DFT results

Crystal  Space group  System  Theory  Remark  Result
sulfur in-diffusion at Rh(111)  -  1.8 × 10¹⁴ S atoms/cm², migration from the most favorable site no deeper than 2.15 Å to the most favorable one 2.15–4.3 Å deep  BEEF-vdW on rescaled rev-vdW-DF2 geometries  not checked against measurements; a host atom moved far off its site; the saddle leads to a state with a displaced host atom  overall activation barrier Ea (not ZPE-corrected) 2.55 eV
a-SiN:H ([H] = 20 at.%, cell composition Si44N62H26)  -  one H2O molecule, at one supercell's bottleneck, with a closest H–H contact of 1.40 Å and its centre 0.62 Å from the nearest atom of the empty host  transition-state theory on r2SCAN+rVV10  not checked against measurements; the glass is a bond-switching model; may hold only below about 10^1 Pa; for the intact gas, which may also react with the glass; uncertain by an order of magnitude or more; a real film may be far more permeable  log₁₀ gas permeability in mol·m/(m²·s·Pa), that cell, dilute limit, 25 °C -44.0
RhCp(CO) adsorbed on Si-terminated MnP-type RhSi(011) (axes b < a < c)  -  -  optB88-vdW//rev-vdW-DF2  the same calculation in rev-vdW-DF2 missed its lab check  formation energy relative to Rh(s), CH4(g), H2O(g) and H2(g) 5.97 eV
electron-induced dipolar dissociation of gaseous RhBr(CO) into Br⁻ and Rh(CO)⁺  -  -  PBE0-D3(BJ)//ωB97X-D3(BJ)  not checked against measurements  thermodynamic threshold energy at 0 K 7.43 eV
gas-phase reaction Ru(tmm)(CO)2 + Si(NH2)(OSiH3)3 → RuH(NHSi(OSiH3)3)(tmm)(CO)2  -  second reactant: a molecular model of an amino group on oxide; surface modeled: silicon oxynitride; tmm: trimethylenemethane  ωB97X-D3(BJ)  a species has a lower, rearranged form; a species is a high-lying triplet, not what would really form  charge on the ruthenium centre in the product by Hirshfeld partitioning 0.35 e
MoF6 adsorbed on bare W(110)  -  coverage 0.88 per nm², reacted: split into MoF4 (on W) and 2 × F (on W), 2 Mo-F bonds opened  vdW-DF2  the same calculation in r2SCAN+rVV10 missed its lab check; other products may be lower  ΔE_ads, reactive, from the gas phase (exothermic < 0) -4.86 eV
hexagonal titanium aluminum nitride (Ti2AlN)  P6_3/mmc  copper diffusing by the vacancy mechanism, Al-site substitutional–vacancy pair, vacancy also on the Al site  RPBE on r2SCAN geometries  the same calculation in r2SCAN missed its lab check  Q at fixed vacancy concentration 0.78 eV
t-phase (P42/nmc) Hf0.5Zr0.5O2 with an uncompensated O-vacancy concentration of 3.12% of O sites  -  εxx = εyy = 0% referred to the polar phase's (001) plane, this phase's own lowest-energy orientation, one SQS realization, Hf16Zr16O62  r2SCAN+rVV10  not checked against measurements  smallest of the three pseudocubic lattice parameters 5.041 Å; bpc (apc ≤ bpc ≤ cpc) 5.054 Å; maximum pseudocubic lattice parameter 5.247 Å
hydroxylated ZrO2(-111) in the monoclinic phase, with 4.5 bridging OH/nm²  -  inhibitor layer of trimethoxy(propyl)silane (bound by Si(nPr)(OMe)3 + H* → SiC5H13O2* + CH4O), in-plane cell area 1.33 nm², areal density of 0.8 molecules/nm²  r2SCAN+rVV10  sensitive to the site  mean Si-O bond length to the surface 1.75 Å; mean O-Zr bond length to the surface 2.26 Å; average Bader partial charge of the largest surface-bound fragment of a molecule 0.90 e; change in surface dipole moment per simulation cell from the uninhibited surface (positive when its positive end faces outward) 0.11 e Å
Ag4 cluster adsorbed on clean TiN(100)  -  unreacted with the surface  DFT (PBEsol)  the same calculation in r2SCAN+rVV10 missed its lab check; a larger cell may hold a lower, longer shape  energy of the heaped or upright form less the flat-lying form 0.57 eV
gas-phase dissociation WO2(OMe)⁺ → WO2⁺ + OCH3  -  -  ωB97M-V//ωB97X-D3(BJ)  not checked against measurements  dissociation energy D_0 4.84 eV
gas-phase electron-impact dissociative ionization SbF + e⁻ → Sb⁺ + F + 2e⁻  -  -  ωB97M-V//ωB97X-D3(BJ)  not checked against measurements; an atom's spin-orbit lowering may be too small  thermodynamic threshold energy at 0 K 12.75 eV
the gas-phase dissociative ionization e⁻ + Si(SiMe3)F2 → SiF2 + SiMe3⁺ + 2 e⁻  -  -  r2SCAN-D4//ωB97X-D3(BJ)  not checked against measurements  thermodynamic threshold energy at 0 K 7.86 eV
organosilicate glass (SiCOH) with two methyl groups to three Si (modelled as Si27C18O45H54)  -  one Xe atom, at one cell's lowest site, centred 2.93 Å from the nearest atom of the undisturbed glass, closest contact Xe to H 3.07 Å, at rest  r2SCAN+rVV10  the glass is a bond-switching model  largest harmonic wavenumber of the guest species with the host immobilized 50 cm-1; 2nd highest harmonic eigenfrequency of the guest with the glass immobilised 40 cm-1; 3rd highest harmonic frequency of the guest (host atoms fixed) 30 cm-1
the reactant complex of the gas-phase insertion IrH(CO)4 + SiH2 → Ir(SiH3)(CO)4  -  singlet  ωB97X-D3(BJ)  -  length of the Ir–H bond that is cleaved in the reaction 1.62 Å; bond order (Mayer) of the Ir–H bond broken on going from reactants to products 0.76; Ir–Si distance (bond formed in the reaction) 2.78 Å; Ir-Si MBO (bond formed on reaction) 0.31; Si–H distance (bond formed in the reaction) 3.20 Å; Si-H MBO (bond formed on reaction) 0.00
isolated neutral Na–Mo atom pair  -  μ < 0 if Mo is δ−, lowest-energy electronic solution found  scalar-relativistic r2SCAN  -  dipole moment μ at an interatomic distance of 1.1 Å -1.27 D; dipole moment μ at an interatomic distance of 1.2 Å -1.18 D; dipole moment μ at an interatomic distance of 1.3 Å -1.14 D; dipole moment μ at an interatomic distance of 1.4 Å -1.08 D; dipole moment μ at an interatomic distance of 1.5 Å -0.98 D; dipole moment μ at an interatomic distance of 1.6 Å -2.52 D
gas-phase reaction GeH3I → GeH3 + I  -  -  CCSD(T)//PBE0-D3(BJ)  -  DH_298 (bond dissociation enthalpy) 274.6 kJ/mol
aqueous species TaF6⁻  -  geometry: octahedral, multiplicity: 1  B3LYP-D4/C-PCM with no outer waters  -  zero-point vibrational energy (ZPVE) 30.6 kJ/mol; harmonic wavenumber of the symmetric Ta–ligand stretch 661 cm-1; coordination number of the Ta center 6
H adatom on Si-terminated IrSi(011) (b < a < c setting)  -  -  rev-vdW-DF2  -  adsorbate net charge from Bader charge analysis -0.07 e; ΔΦ (after minus before adsorption) at one adsorbate per 1.57 nm² -0.05 eV; upper end of the adsorbate's harmonic vibrational spectrum 2080 cm-1
In-Ga-Zn oxide (amorphous, 1:3:2 metal atomic ratio)  -  mean spectrum of 8 random O atoms, melt-quench model no. 4, without defects, 1 eV smearing, energy calibration from the experimental ZnO peak position  r2SCAN with a full core hole  such values missed their lab check; a learned potential made the glass  leading-edge position of the O K-edge XAS at σ_abs = 0.25 Mb 532.52 eV; normalized first moment of the O K-edge XAS spectrum over 528–548 eV 538.71 eV; E_peak of the O K-edge absorption (single peak) 534.7 eV
cubic PtAl2 (platinum dialuminide)  Fm-3m  interstitial chlorine (Cl_i), lowest-energy site, Cl coordinated by 3 Pt and 4 Al, host Al pushed off lattice sites  DFT (r2SCAN)  -  partial charge on chlorine from Bader analysis -0.70 e; Cl Bader volume 19.2 Å3
tetragonal Ti2N (dititanium nitride)  P4_2/mnm  Li_i diffusion  PBEsol on r2SCAN geometries  not checked against measurements; too small to resolve in some methods  diffusion barrier along [001] 0.02 eV; migration barrier in all three dimensions 1.19 eV
low-density amorphous structure of InGaZnO4 at 4.75 grams per cubic centimetre  -  In atom (neighbours O at 2.05, 2.15, 2.15, 2.17 and 2.18 Å; nearest metal Ga at 3.07 Å; 3.03 Å from the defect) at an O vacancy holding one H (charge 0; as H on metal; the missing O was bonded to 2 In, 1 Ga and 1 Zn; nearest metals Zn at 2.0 Å, Ga at 2.2 Å, In at 2.6 Å, In at 2.9 Å and Ga at 3.2 Å)  LAK on r2SCAN geometries  not checked against measurements; a learned potential made the glass; the isotropic part lacks core polarization; this form is never the stable one in HSE06  Fermi contact term for ¹¹⁵In 48.5 MHz; ¹¹⁵In hyperfine interaction along the principal axis of weakest coupling 47.7 MHz; intermediate-magnitude principal value of the ¹¹⁵In hyperfine tensor 48.0 MHz; principal hyperfine parameter Aii of ¹¹⁵In (largest in magnitude) 49.9 MHz
Si4O5N2/Si(001)  -  Si dangling bond (backed by three Si, a centre of the Pb family) with added S near the interface, 0.9 Å from interface 1 on the Si side  hybrid DFT (HSE06)  one site in one model; the passivant also bonds to other atoms  net spin moment of the cell at charge +1 0.00 μ_B; minimum bond length at the S atom (S–Si bond), charge state +1 2.201 Å; IAO charge on the sulfur atom (q = +1) -0.30 e
cleavage of hydrogen from surface-bound SiHI3, with SiI3 and H both staying adsorbed, on TaSi2(10-12) terminated by silicon  -  -  harmonic transition-state theory on optB88-vdW//rev-vdW-DF2  the same calculation in rev-vdW-DF2 missed its lab check on barriers  log10 k_fwd (s⁻¹) at 200 °C 10.9; log10 k_fwd (s⁻¹) at 300 °C 11.3; log10 k_fwd (s⁻¹) at 400 °C 11.5; log10 of the backward rate constant in site⁻¹ s⁻¹ at 300 °C and unit coverages 1.8; log10 of the reactive uptake coefficient per gas-surface collision at T = 300 °C -0.1
zinc-blende GeSi  -  interstitial zinc (Zn_i), an ordered alloy, charge 0, atom: Si with 4 Ge at 2.41 to 2.46 Å and 1 Zn at 2.47 Å, 2.5 Å from the defect  PBEsol ΔSCF on r2SCAN geometries  such values missed their lab check; one k-point can split like atoms by about 0.3 eV; the frozen core may make Si's shifts 10 to 20% too large  Si 2p core-level binding energy shift from the defect-free crystal 0.12 eV
a-InGaZnO (In:Ga:Zn = 2:2:1) with one O atom replaced by N  -  charge -1, as a nitride ion, with N bonded to Ga at 1.92 Å, Zn at 2.01 Å, In at 2.05 Å, In at 2.13 Å  DFT (r2SCAN)  a learned potential made the glass  highest harmonic wavenumber of the defect with the host atoms frozen 701 cm-1; Bader charge on that N atom -1.54 e
gaseous HfCl3(NH3)  -  name: amminetrichlorohafnium  binary-encounter-Bethe (BEB) theory on Hartree-Fock orbitals with an ωB97M-V threshold  not checked against measurements; Hartree-Fock's electronic state may differ from DFT's  maximum total electron-impact ionization cross section 16.5 Å²; energy of the electron-impact ionisation cross-section maximum 70 eV
tantalum-doped 2H-MoS2 (P63/mmc) at a doping level of 3.7×10²⁰ atoms/cm³ (2% Mo-site substitution)  -  neutral dopants periodically arranged in the layered bulk, cell fixed to the undoped r2SCAN+rVV10 one, spin-orbit interaction omitted  r2SCAN on r2SCAN+rVV10 geometries  not checked against measurements  free-hole density normalized to the dopant density (p/N_dop) 1
O interstitial in 5:1:6 (In:Ga:Zn) amorphous In-Ga-Zn oxide  -  EF = E_CBM, μ = ½E(O2)  hybrid DFT (HSE06)  a learned potential made the glass; not checked against measurements, and a related check on crystals missed  site-to-site standard deviation of the formation energy in charge state 0 0.29 eV; site-to-site standard deviation of the formation energy in charge state -2 0.33 eV
polar orthorhombic (Pca21) ZrO2 with Ge on 6.25% of the cation sites and uncompensated vacancies on 3.12% of the O sites  -  stress-free, one quasi-random Zr30Ge2O62 cell, uniform polarization reversal with the polar and spacer layers swapping roles  DFT (r2SCAN)  not checked against measurements  polarisation switching barrier 47.3 meV per formula unit; energy difference between the reversed and initial states at fixed dopant positions 36.1 meV per formula unit; spontaneous polarisation along c, taken as half the switched charge 38.1 μC cm⁻²
Si dangling bond back-bonded to three Si atoms near the SiO2/Si(001) interface (model 3)  -  0.8 Å into the Si from interface 2, total charge +1, reaction: Si-H + H on an anion → bare Si + H2  HISS  one path at one site in one model; the H2 is bound to the site; the reactants have a lower arrangement; the same calculation in HSE06 missed its lab check  energy barrier from the initial state to the transition state 0.37 eV; EFS − EIS 0.06 eV